First-principles data

compound, symmetry, method, remark, result
SiC, "Ama2, orthorhombic", DFT (PBEsol), -, DOS near EF (about ±0.4 eV) 0.185 states/eV per atom
FeAl2, Fmmm, r2SCAN meta-GGA, doubtful, DOS near EF (about ±0.4 eV) 0.333 states/eV per atom; maximum zone-centre phonon frequency ω_max of the modelled cell 439.4 cm-1; highest spin moment of any atom 1.549 μ_B
TaNbCo4Al6, "I4/mmm, tetragonal", HSE06 hybrid DFT, -, DOS near EF (about ±0.4 eV) 0.313 states/eV per atom; maximum zone-centre phonon frequency ω_max of the modelled cell 423.5 cm-1; energy relative to the composition-weighted average of NbCo2Al3 and TaCo2Al3 in their P4/mmm forms 1.564 meV/atom
Ta4ZrNbC2N4, "Cm, monoclinic", rMS-RPBEl, -, DOS near EF (about ±0.4 eV) 0.336 states/eV per atom
CaLaTi4Ir6, I4/mmm, HSE06 hybrid DFT, -, DOS near EF (about ±0.4 eV) 0.322 states/eV per atom
Cr4IrRh3, "I4/mmm, tetragonal", LAK, -, DOS near EF (about ±0.4 eV) 0.914 states/eV per atom
Pt3Ge, I4/mcm, vdW-DF-cx, -, DOS near EF (about ±0.4 eV) 0.392 states/eV per atom
NbW4MoC6, "P-6m2, hexagonal", rMS-RPBEl, -, DOS near EF (about ±0.4 eV) 0.271 states/eV per atom